First-principles data

Task: estimate the r²SCAN+rVV10 result for the 121Sb Mössbauer resonance in monoclinic Y₆SbTe₂Se₃ in No. 12.
Answer: Sb Mössbauer isomer shift with respect to InSb 1.75 mm/s, e²qQ for Sb -0.23 mm/s, Sb-site V_zz 0.52 ×10²¹ V/m² and electric field gradient asymmetry η at the antimony nucleus 0.18